Task: estimate the GGA-PBEsol result for the Ti-Co-Cu-Al compound Ti2CoCuAl4 (R-3m, #166).
Answer: electronic DOS in a window of about ±0.2 eV centered on the Fermi energy 0.837 states/eV per atom

Q: What does LDA give for BaAg2As2 (barium silver arsenide) (I4/mmm, #139) (at a pressure of 2 GPa)?
A: The electronic DOS in a window of about ±0.2 eV centered on the Fermi energy is 0.390 states/eV per atom.

Q: What does rVV10 give for PtTaNbTe6 (platinum tantalum niobium telluride) (Cm, #8) (under biaxial strain of +3% in the (001) plane)?
A: The electronic DOS in a window of about ±0.2 eV centered on the Fermi energy is 0.301 states/eV per atom, the strain-induced change in total energy is 10.61 meV/atom and the average of the two in-plane principal stresses (tension taken as positive) is 1.855 GPa.

Q: What does LDA give for the Ba-Ag-Au-In compound Ba3Ag3AuIn2 (Cm, #8) (under biaxial strain of +1% in the (100) plane)?
A: The electronic DOS in a window of about ±0.2 eV centered on the Fermi energy is 0.658 states/eV per atom.

Q: What does GGA-PBEsol give for Ba6GaBiSb (P-6)?
A: The electronic DOS in a window of about ±0.2 eV centered on the Fermi energy is 1.067 states/eV per atom.

Q: What does r²SCAN+D3(BJ) give for Ag2Te3 (silver telluride) (R-3m, #166)?
A: The electronic DOS in a window of about ±0.2 eV centered on the Fermi energy is 0.520 states/eV per atom.

Task: estimate the r²SCAN result for TiPd2Ag4 (C2/m) (at 10 GPa).
Answer: electronic DOS in a window of about ±0.2 eV centered on the Fermi energy 0.435 states/eV per atom

Task: estimate the r²SCAN-L result for Hf2Nb3N4 (hafnium niobium nitride) (P-3m1, #164) (at the lattice parameters of Hf2Zr3N4).
Answer: electronic DOS in a window of about ±0.2 eV centered on the Fermi energy 0.376 states/eV per atom

Task: estimate the r²SCAN+rVV10 result for the Sc-Ta-Co compound Sc2TaCo (Imm2, #44) (under biaxial strain of -1% in the (010) plane).
Answer: electronic DOS in a window of about ±0.2 eV centered on the Fermi energy 0.733 states/eV per atom, average Fermi velocity 2.990 10⁵ m/s, strain-induced change in total energy 3.038 meV/atom and average of the two in-plane principal stresses (tension taken as positive) -2.632 GPa

Task: estimate the MS-B86bl result for Ta4AuHgC2 (tantalum gold mercury carbide) (P-6m2, #187) (at the lattice parameters of Hf4AuHgC2).
Answer: electronic DOS in a window of about ±0.2 eV centered on the Fermi energy 0.399 states/eV per atom

Q: What does LDA give for a sheet of VOCl (biaxial strain ε_∥ = +2.4%)?
A: The electronic DOS in a window of about ±0.2 eV centered on the Fermi energy is 0.825 states/eV per atom, the degree of spin polarisation around E_F is 96.99 %, the maximum atom-resolved spin moment is 1.859 Bohr magnetons, the strain-induced change in total energy is 10.09 meV/atom and the average in-plane stress (tensile positive) is 3.569 N/m.

Task: estimate the SG4 result for BaSrRhGe (barium strontium rhodium germanide) (R3m, #160) (under biaxial strain of -1% in the (0001) plane).
Answer: electronic DOS in a window of about ±0.2 eV centered on the Fermi energy 1.061 states/eV per atom, strain-induced change in total energy 2.142 meV/atom and average of the two in-plane principal stresses (tension taken as positive) -0.932 GPa